LDA predicts that SmTe in P63/mmc has a density of states within about 0.2 eV of the Fermi energy of 4.975 states/eV per atom, an average vF of 0.268 10⁵ m/s, a spin polarization around the Fermi energy of 97.64 % and a largest local magnetic moment (spin contribution) of 5.583 μ_B.
PBEsol gives the tetragonal Mn₂CoPd (1 1 0) surface in No. 123 (8.3 Å film) a work function φ of 4.65 eV.
PBE predicts that the tetragonal LiCoAs (0 0 1) surface in No. 129 (12.3 Å film) has a work function φ of 2.89 eV.
LDA gives diamond cubic Si in Fd-3m a theoretical Eg^dir of 2.532 eV. In the lab, it shows a smallest direct gap of 3.45 eV (diamond, single crystal, onset of direct transitions).